{"formula": "the gas-phase insertion WF6 + GeH2 → W(GeH2F)F5", "xc": "PBE0-D3(BJ)//ωB97X-D3(BJ)", "remark": "the same calculation in ωB97M-V missed its lab check on transition metals' reaction enthalpies", "ΔH of reaction at 298 K [kJ mol⁻¹]": -77.5}
{"formula": "Ir_3 on H-terminated Si(100)-(2×1), one H per dimer atom", "case": "lowest form found, including any reaction with the surface", "xc": "rev-vdW-DF2", "remark": "the same calculation in r2SCAN+rVV10 missed its lab check; may include a change of the surface itself; an atom lies within the surface; it reacts with the surface, and a lower structure may well be missing", "E/atom above the bulk metal [eV]": 1.00, "binding energy per atom relative to free atoms (positive = bound) [eV]": 6.71}
{"formula": "YAG garnet", "case": "point defect Ta_i", "xc": "DD-RSH-CAM", "nearest-neighbour Ta–O distance, charge state 0 [Å]": 1.93}
{"formula": "amorphous In-Ga-Zn oxide (In:Ga:Zn = 5:1:6)", "case": "In atom (with a share of the trapped electrons; neighbours O at 2.10, 2.10 and 2.19 Å; nearest metal In at 3.02 Å; 1.81 Å from the defect) at an O vacancy (charge 0; the missing O was bonded to 2 In and 2 Zn; nearest metals In at 1.8 Å, In at 1.9 Å, Zn at 2.0 Å, Zn at 2.6 Å and Ga at 3.7 Å)", "xc": "DFT (r2SCAN)", "remark": "such values missed their lab check, which had only other elements; a learned potential made the glass", "¹¹⁵In quadrupolar coupling constant C_Q [MHz]": -279, "quadrupole asymmetry parameter η": 0.45}
{"formula": "HBr-dosed clean amorphous HfO2, 0.8 HBr/nm²", "case": "recoil ejection of Br from the surface, kick along the outward normal to the Br atom, which has 1 Br-Hf bond to the surface and is outermost, 1.19 nm² cell at 0 K", "xc": "DFT (r2SCAN)", "remark": "a learned potential made the glass", "bromine–hafnium bond length to the surface before the kick [Å]": 2.55, "QTAIM charge of the kicked Br atom prior to the kick [e]": -0.64, "average QTAIM charge of the Hf atoms directly bonded to it before the impulse [e]": 2.56}
{"formula": "bare θ-TaN(0001), ending in Ta", "case": "O atom (bonded to 3 Ta of the surface) of reacted acetic acid (split into C2H3O (on Ta), O (on Ta) and H (on Ta)), coverage 1.12 per nm²", "xc": "PBEsol ΔSCF on r2SCAN+rVV10 geometries", "remark": "its lab check passed, but had no case like this; the surface is metastable, as it has a lower form; other products may be lower", "EB(O 1s) (EF = 0, calibrated to one experimental line) [eV]": 530.77}
{"formula": "cubic trimolybdenum silicide", "sg": "Pm-3n", "case": "point defect Rh_Si", "xc": "PBEsol on r2SCAN geometries", "remark": "not checked against measurements", "solution energy of Rh relative to bulk Rh and bulk Si [eV]": 1.41}
{"formula": "reaction Ru(hfac)2(CO)2* → Ru(hfac)2(CO)* + CO* on Ru(0001) precovered with 13.2 Al per nm²", "case": "1.59 nm² cell, hfac: hexafluoroacetylacetonate", "xc": "harmonic transition-state theory on r2SCAN+rVV10//rev-vdW-DF2", "remark": "the same calculation in rev-vdW-DF2 missed its lab check on clean surfaces' barriers; the surface itself rearranges; the search may have missed a lower arrangement of the layer; may be too fast, as any rise to the separated fragments isn't counted", "log₁₀ of the surface reaction probability per collision from the gas phase at 300 °C": 0.0}
{"formula": "amorphous InGaZnO4", "case": "O atom (bonded to 1 In, 1 Ga and 2 Zn; 3.69 Å from the defect) at interstitial H (charge +1; as a hydroxyl; nearest metals Ga at 2.5 Å, Ga at 2.5 Å, In at 2.8 Å, In at 2.8 Å and Ga at 3.2 Å)", "xc": "DFT (r2SCAN)", "remark": "such values missed their lab check; a learned potential made the glass; includes a lasting rearrangement of the glass", "¹⁷O quadrupolar coupling constant C_Q [MHz]": 2.18, "quadrupole asymmetry parameter η": 0.71}
{"formula": "the reaction RhCl(CO)2* → RhCl(CO)* + CO* on Rh(211) precovered with 7.5 CO per nm²", "case": "1.07 nm² cell", "xc": "rev-vdW-DF2", "remark": "the saddle has no imaginary mode on a rigid slab; the saddle is mainly another motion than the bond's breaking", "breaking Rh-C bond distance at the TS [Å]": 2.86, "net atomic Bader charges summed over the adsorbate in the transition state [e]": -0.24, "zero-point vibrational energy correction to the forward reaction barrier [eV]": 0.00}
{"formula": "an O vacancy with 2 La in place of 2 Hf beside it near the interface of amorphous HfO2 on monolayer WSe2", "case": "2.0 Å into the amorphous HfO2 from interface 1", "xc": "HISS", "remark": "one site in one model; shallow levels aren't counted", "most stable charge state from VBM to CBM of ML WSe2 [e]": 0.00}
{"formula": "an O dangling bond (backed by two Hf) near the interface of amorphous HfO2 on monolayer WS2", "case": "1.5 Å into the amorphous HfO2 from interface 2", "xc": "HSE06+D3(BJ)", "remark": "one site in one model; shallow levels aren't counted", "equilibrium charge state at EF = E_VBM of monolayer WS2 [e]": 1, "thermodynamically stable charge state q at EF = Ec of monolayer WS2 [e]": -1}
{"formula": "the reaction HfH(NH2)Cl* → Hf(NH2)Cl* + H* on Hf/N-terminated HfN(100)", "xc": "rev-vdW-DF2", "remark": "this method missed its lab check", "barrier height from the adsorbed reactant to the transition state [eV]": 0.72}
{"formula": "the reaction Al(CH3CH(CH2)CH3)Cl* → Al(CH3CH(CH2)CH3)* + Cl* on Al/Cu-terminated θ-CuAl2(101)", "xc": "r2SCAN+rVV10//rev-vdW-DF2", "remark": "the same calculation in rev-vdW-DF2 missed its lab check", "barrier height from the adsorbed reactant to the transition state [eV]": 0.23}
{"formula": "amorphous Ga2O3", "case": "O atom (bonded to 3 Ga at 1.80 to 1.89 Å), defect-free, quenched sample 7", "xc": "DFT (r2SCAN)", "remark": "such values missed their lab check; a learned potential made the glass", "¹⁷O quadrupolar coupling constant C_Q [MHz]": 6.73, "quadrupole asymmetry parameter η": 0.16}
{"formula": "non-crystalline In–Ga–Zn oxide with [In]:[Ga]:[Zn] = 10:1:1", "case": "In atom (bonded to 5 O; 3.00 Å from the defect) at an O vacancy holding one H (charge -1; as H on metal; the missing O was bonded to 3 In; nearest metals In at 1.8 Å, In at 2.2 Å, In at 2.2 Å, In at 2.9 Å and In at 3.6 Å)", "xc": "LAK on r2SCAN geometries", "remark": "such values missed their lab check, which had only other elements; a learned potential made the glass; it may ionize in a larger cell; metals trap two of the electrons, and in HSE06 such forms are almost never as stable as charge +1", "¹¹⁵In quadrupolar coupling constant C_Q [MHz]": -94}
{"formula": "non-crystalline In–Ga–Zn oxide with [In]:[Ga]:[Zn] = 1:3:6", "case": "Zn atom (bonded to 3 O; to 4 O without the defect; 2.38 Å from the defect) at interstitial H (charge -1; as a hydroxyl; nearest metals Zn at 2.2 Å, Zn at 2.4 Å, Ga at 2.4 Å, Zn at 2.7 Å and Zn at 2.8 Å)", "xc": "DFT (r2SCAN)", "remark": "not checked against measurements; a learned potential made the glass; metals trap two of the electrons, and in HSE06 such forms are almost never as stable as charge +1; includes a lasting rearrangement of the glass; without the cell's charged background, about 0.2 eV higher per unit of positive charge; with the core hole its sign may differ", "initial-state Zn 1s core-level binding energy shift relative to the Zn average in the defect-free film [eV]": 0.60, "defect-induced initial-state shift in the Zn 1s binding energy of the same atom [eV]": 0.86}
{"formula": "4H-silicon carbide", "case": "B_Si–Cl_C, 4H polytype, charge +1, spin 1/2, on the hexagonal site of C and the quasi-cubic site of Si, about C1 symmetry, nucleus: Si with 3 C at 1.83 Å, 1 Cl at 2.48 Å and 3 Si at 2.64 Å, with the most spin", "xc": "hybrid DFT (HSE06)", "remark": "the isotropic part lacks core polarization", "isotropic hyperfine constant a(²⁹Si) [MHz]": -102, "anisotropic ²⁹Si hyperfine constant b (A∥ = a + 2b) [MHz]": -46.5}
{"formula": "clean Mo(110)", "case": "ordered monolayer of the carboxylic acid C12H25NO2 (R-COOH → RCOO* + ½ H2, R = 11-aminoundecyl), 4.09 molecules per nm², 2 per cell", "xc": "optB88-vdW on rev-vdW-DF2 geometries", "remark": "not checked against measurements; noisy by about 0.05 eV", "Φ_bare [eV]": 4.85}
{"formula": "GaAs(110) + 5.9 Br/nm² (adsorbed on the bare surface)", "case": "removal of one surface atom as GaBr3(g), 1.35 nm² cell", "xc": "rev-vdW-DF2//r2SCAN+rVV10", "remark": "not checked against measurements; a rebuilt layer, which a real surface needn't reach; an upper bound", "energy required for removal at the least strongly held site found, any ligands being taken from the surface [eV]": 3.44}
{"formula": "non-crystalline In–Ga–Zn oxide with [In]:[Ga]:[Zn] = 1:3:2", "case": "O atom (bonded to 3 Ga and 1 Zn; 3.67 Å from the defect) at interstitial H (charge +1; as a hydroxyl; nearest metals Ga at 2.5 Å, Ga at 2.5 Å, Ga at 3.3 Å, Zn at 3.4 Å and Ga at 3.5 Å)", "xc": "LAK on r2SCAN geometries", "remark": "such values missed their lab check; a learned potential made the glass", "¹⁷O quadrupolar coupling constant C_Q [MHz]": 3.55}
{"formula": "zinc blende aluminum arsenide", "sg": "F-43m", "case": "Be_Al–Te_As, in its lowest form at each charge", "xc": "hybrid DFT (HSE06)", "remark": "not checked against measurements", "V_rel (q = 0) [Å^3]": -0.9, "dE_f/dε for biaxial strain in the (001) plane, tension positive, q = 0 [meV/%]": 4, "dE_f/dε for uniaxial stress ∥ [110] (ε > 0 in tension, q = 0, min. over orientations) [meV/%]": 0, "strain derivative of the defect formation energy for uniaxial stress along [110] (tensile strain positive), charge state 0, maximum over defect orientations [meV/%]": 4}
{"formula": "additional titanium atom in the amorphous Ti38B25N37 matrix", "case": "relaxed from the largest voids, mean over sites", "xc": "DFT (r2SCAN)", "remark": "not checked against measurements; a learned potential made the glass; the glass settled further at some sites", "insertion energy relative to bulk Ti [eV]": -1.65}
{"formula": "C on an outer N site in free-standing monolayer MoSi2N4", "xc": "r2SCAN+rVV10", "remark": "depends on the cell's size; not checked against measurements", "formation energy when neutral (from graphite and N2 gas) [eV]": 3.58}